{"compound": "Sr3Hf2TiPt6", "space_group": "Cmmm", "method": "rev-vdW-DF2", "remark": "doubtful: it includes the strain energy of another functional's geometry", "energy of mixing from SrHfPt2 and SrTiPt2 in the P4/mmm structure [meV/atom]": 3.578}